{"compound": "bare NiSi(010), in the setting Pnma, whose b is the shortest axis", "system": "surface Ni atom (bonded to 6 Si, and to Zn of the adsorbate; 1.3 Å below the adsorbate-free surface's top heavy atom) beside reacted ZnMe2 (split into CH3Zn (on Ni and Si) and CH3 (on Si)), coverage 0.89 per nm²", "method": "RPBE ΔSCF on r2SCAN+rVV10 geometries", "remark": "its lab check passed, but had no case like this; the thin slab distorts; the surface is metastable, as it has a lower form; other products may be lower", "Ni 2p3/2 binding energy shift relative to the substrate peak [eV]": -0.43}